DFT results

Q: What does r²SCAN ΔSCF on r²SCAN+rVV10 geometries give for a surface Ta atom (bonded to 5 N, and to Ge of the adsorbate; 0.6 Å below the adsorbate-free surface's top heavy atom) beside reacted GeCl4 (split into Cl2Ge (on Ta) and 2 × Cl (on Ta)) on distorted form of the adsorbate-free c-TaN(100) surface (adsorbate coverage of 0.65 per nm²) (remark: its lab check passed, but had no case like this; the thin slab distorts; the surface is metastable, as it has a lower form; the slab is probably too thin, so it may be 0.4 eV off; other products may be lower)?
A: The ΔEB(Ta 4f7/2) relative to the substrate line is -0.54 eV, the initial-state part of BE(Ta 4f7/2) − BE(substrate Ta 4f7/2) is -0.66 eV and the final-state component of the Ta 4f7/2 CLS (referenced to the substrate line) is 0.12 eV.